a short-circuited W(110)/Hf₀.₅Zr₀.₅O₂(001)/W(110) capacitor with a polar Pca2_1 film (8 cation planes thick, ordered alloy, bcc W strained to fit the film, abrupt single-domain model, polarization counted from cubic fluorite, with 1/2 O removed for each outermost cation at its top interface, polarized away from the top interface, at the interface that the polarization points toward) was studied in r2SCAN+rVV10 (remark: not checked against measurements), where its density of atomic contacts across the interface between film-side O and electrode-side W equals 8.8 per nm², its minimum d(O–W) across the interface (film O, electrode W) equals 2.02 Å, its avg. contact length, film O to electrode W equals 2.09 Å, its density of atomic contacts across the interface between film-side Zr and electrode-side W equals 15.1 per nm², its minimum d(Zr–W) across the interface (film Zr, electrode W) equals 2.82 Å and its avg. contact length, film Zr to electrode W equals 3.26 Å.